First-principles data

1. Sr6CN2Se (P4/mmm): LAK calculated VBM–CBM gap 0.55 eV